Computed values

We ran rVV10 on Ac2SeSCl2 in P-4m2 (remark: doubtful: it includes the strain energy of another functional's geometry) and found that its mixing energy relative to AcSCl and AcSeCl in the F-43m structure is 3.346 meV per atom.